Calculated properties

formula, symmetry, system, method, remark, substitution energy [eV]
orthorhombic MgZn3Ga2, Immm, "tin on the magnesium site (Sn_Mg), 1/6 substitution", PET-OMat-S (machine-learned potential), -, 0.75
rock-salt PbTe, Fm-3m, "S substituting for Te, 1 in 16", PET-OMat-S (machine-learned potential), -, -0.13
LaRu2In2B, P4/mmm, "Ga substituting for B, 1 in 4", LDA, doubtful: it includes the strain energy of another functional's geometry, 0.09
W2MoS5Te, P3m1, "As substituting for S (site 2 of 5), 1 in 20", BEEF-vdW, -, 1.84
trigonal Sr6PtNi, P-31c, "palladium on the platinum site (Pd_Pt), 1/4 substitution", r2SCAN, -, 0.84
rhombohedral CaMgY2Au4, R-3m, "cadmium on the calcium site (Cd_Ca), 1/4 substitution", HSE06, doubtful: it includes the strain energy of another functional's geometry, 0.41
trigonal Ti3Mn8Ga, P3m1, "magnesium on the titanium site (Mg_Ti) (next to 12 Mn and 4 Ti), 1/9 substitution", r2SCAN, -, 1.48
cubic PuTe (plutonium monotelluride), Fm-3m, "lutetium on the plutonium site (Lu_Pu), 1/16 substitution", PBEsol, doubtful, 0.08
monoclinic Ba2In2O5 (barium indate), C2/m, "magnesium on the indium site (Mg_In), 1/8 substitution", PET-OMat-S (machine-learned potential), -, -0.81
orthorhombic BaAg2SiSe2Te2, Fmm2, "chlorine on the selenium site (Cl_Se), 1/8 substitution", MACE-MPA-0 (machine-learned potential), -, -0.36
hexagonal In4Se3S, P6_3mc, "bismuth on the selenium site (Bi_Se) (site 3 of 3), 1/18 substitution", r2SCAN+D3(BJ), -, 2.43
PdNb2Se6, C2/m, "Sb substituting for Se (site 2 of 3), 1 in 30", HSE06+D3(BJ), -, 1.79